DFT results

| compound | symmetry | functional | excess enthalpy over a mechanical mixture of C2/m CsLiCdO2 and C2/m KLiCdO2 [meV/atom] |
|---|---|---|---|
| ordered Cs0.5K0.5LiCdO2 | Cm | BLYP | 9.858 |